Simulation summary

Formula, Symmetry, System, Functional, Formation energy [eV atom⁻¹]
NbMn2Al, Fm-3m, ferromagnetic, PBE, -0.28